The recoil ejection of O from the surface of chlorinated monoclinic HfO2(-111) with 2.3 terminal and 6.9 bridging Cl per nm² (kick 25° from the outward normal at a random open azimuth to the O atom, which has 3 O-Hf bonds to the surface and lies 2.20 Å below the highest atom, 1.31 nm² cell at 0 K) was studied in PBEsol on r2SCAN geometries (remark: not checked against measurements), where its unrelaxed removal energy of neutral O (all atoms fixed) equals 9.50 eV.
The Fe–Ge complex (Fe_Ga–Ge_Ga) in α-GaN (net spin 5 μB at charge +1 and 4 μB at charge 0) was studied in HISS, where its mass-weighted atomic displacement between the relaxed +1 and 0 charge states equals 0.95 amu^½ Å and its maximum atomic displacement between charge states +1 and 0 equals 0.09 Å.
Within rev-vdW-DF2//r2SCAN+rVV10, the reaction 1/2 O2(g) → O(surface) on CoSi2(111) (Si/Co/Si trilayer termination) + 3.6 O/nm² (adsorbed on the bare surface) (1.10 nm² cell) (remark: not checked against measurements; a rebuilt layer, which a real surface needn't reach) is found to have an integral reaction energy at this coverage, averaged from zero coverage of -3.49 eV and a mean energy of reaction for raising the coverage from 0.9 per nm² to this value of -3.79 eV.
An ordered monolayer of the alkene C14H28 (C-H* + R-CH=CH2 → C-CH2CH2R*, R = dodecyl) on diamond(111), with one H on each top C atom (4.56 molecules per nm², 1 per cell) was studied in r2SCAN+rVV10 on rev-vdW-DF2 geometries (remark: this kind of calculation missed its lab check; such changes were mostly too negative), where its work function shift relative to the uncoated surface, from the vacuum potential step in the absence of band bending equals -0.40 eV.
One H2O molecule in a-Nb2O5 (at one cell's bottleneck, in a ring of 8 Nb and 8 O atoms, centred 2.13 Å from the nearest atom of the undisturbed glass, closest contact H to O 1.68 Å) was studied in r2SCAN+rVV10 (remark: a learned potential made the glass; for the intact gas, which may also react with the glass; the energy may include a settling of the glass; a lower path may be missing), where its hop length d over the migration barrier equals 2.5 Å, its maximum host-atom displacement between the endpoints of the migration step equals 1.1 Å, its single-hop migration barrier from the shallower site (coarser settings) equals 0.50 eV and its energy barrier for that single jump from its lower-energy side at coarser settings equals 0.52 eV.
Within PBEsol ΔSCF on r2SCAN+rVV10 geometries, a Cl atom (bonded to Al; one of 2 alike) of intact adsorbed AlMeCl2 on Si(100)-(2×1), with one OH and one H on each dimer, and every OH on the same side of the row (coverage 0.85 per nm²) (remark: not checked against measurements; the surface is metastable, as it has a lower form) is found to have a core-level Cl 2p3/2 binding-energy shift (relative to Cl bonded to Al in gaseous AlMeCl2) of -2.64 eV.
An ordered monolayer of the amine C4H11N (R-NH2 → RNH2*, R = butyl) on clean RuAl(110) (3.19 molecules per nm², 2 per cell) was studied in BEEF-vdW on rev-vdW-DF2 geometries (remark: this kind of calculation missed its lab check; r2SCAN+rVV10's magnetism here may be an artefact; such changes were mostly too negative), where its change in work function after coating (Δφ) equals -2.23 eV.
Within DFT (r2SCAN), an Ag-on-Zr substitution (Ag_Zr) in monoclinic ZrO2 (space group P21/c, No. 14) (net spin 1 μB at charge 0 and 0 μB at charge -1) (remark: one charge is never the lowest (negative U); the same atoms are lower as another defect; from an extrapolated curve; such barriers missed their lab check, and real ones can be far lower) is found to have a classical activation energy for electron capture at charge 0, from the CC diagram of 1.68 eV and a ΔEb for e⁻ capture (Marcus), initial charge state 0 of 1.58 eV.
the reaction Ru(PhEt)(chd)* + O* → Ru(chd)* + cyclo[C(CH2CH3)(O)CHCHCHCHCH]* on Ru(0001) precovered with 5.0 O per nm² (1.59 nm² cell, PhEt: ethylbenzene, chd: 1,3-cyclohexadiene) was studied in harmonic transition-state theory on r2SCAN+rVV10//rev-vdW-DF2 (remark: the same calculation in rev-vdW-DF2 missed its lab check on clean surfaces' barriers; only an estimate, as no saddle converged; may be too fast, as any rise to the separated fragments isn't counted), where its base-10 logarithm of the per-site forward rate constant in s⁻¹ at 200 °C and unit coverages equals -12.5, its base-10 logarithm of the per-site forward rate constant in s⁻¹ at 300 °C and unit coverages equals -7.9 and its base-10 logarithm of the per-site forward rate constant in s⁻¹ at 400 °C and unit coverages equals -4.6.
The reaction Si-CH3 + CH3OH → Si-OCH3 + CH4 of one molecule with one Si-CH3 bond in amorphous carbon-doped silicon oxide (SiCOH) with a methyl/Si molar ratio of one third (represented by Si30C10O55H30) (at one 1.83 Å bond picked as typical, with the attacked Si bonded to O at 1.61, O at 1.62, O at 1.64 and C at 1.83 Å, and the leaving C to 3 H and 1 Si at angles of 110°, 111° and 112° to the bond) was studied in PBE0-D3(BJ) on r2SCAN+rVV10 geometries (remark: not checked against measurements; the glass is a bond-switching model), where its reactant complex energy with respect to the isolated molecule and the empty glass equals -0.10 eV.
the dissociation of adsorbed Ta(CH3)2(NH)Cl to adsorbed Ta(CH3)(NH)Cl and CH3 on N-terminated ε-TaN(10-11) was studied in RPBE//rev-vdW-DF2, where its activation energy from the adsorbed reactant equals 0.63 eV.
Within DFT (r2SCAN), an O atom (bonded to 1 In and 3 Zn; 2.78 Å from the defect) at interstitial H (charge -1; as H on metal; nearest metals In at 1.8 Å, Zn at 1.9 Å, Zn at 2.1 Å, In at 2.9 Å and In at 2.9 Å) in amorphous In-Zn mixed oxide with a molar In-to-Zn ratio of 1:2 (remark: such values missed their lab check; a learned potential made the glass; usually not the lowest form at this charge) is found to have a ¹⁷O QCC (C_Q) of 4.53 MHz and an asymmetry ηQ of the quadrupole coupling tensor of 0.40.